Simulation summary

Q: What does Stillinger-Weber (force field) give for Cd2Zn3S2Te3 (R3m)?
A: The V/N is 27 Å³ per atom.

Q: What does HSE06 give for Yb$_{2}$OS$_{2}$(010) surface (P2$_{1}$/c) (t$_{film}$ = 13.4 Å) (remark: 4f levels left out)?
A: The calculated band gap E$_{g}$ is 3.5 eV.

Q: What does HSE06 give for the (100) surface of In3N2P (Imm2) (5.6 Å film)?
A: The ionization potential (IP) is 5.6 eV.

Q: What does PBEsol give for a neutral Zr-on-Pd antisite in ZrIrPdAl (F-43m) (32-atom cell)?
A: The N(E) within ~0.4 eV of E$_{F}$ is 0.604 states/eV per atom.